* zincblende beryllium oxide, +1.5% equibiaxial strain in (001): DFT-PBEsol energy relative to the unstrained cell 3.143 meV/atom, mean in-plane stress, positive in tension 5.057 GPa
* Sc₂InN₃ (space group P3̄m1, #164), -3.6% equibiaxial strain in (0001), other strain components zero: PET-MAD-S 1.6 (machine-learned potential) energy relative to the unstrained cell 52.48 meV/atom, mean in-plane stress, positive in tension -21.81 GPa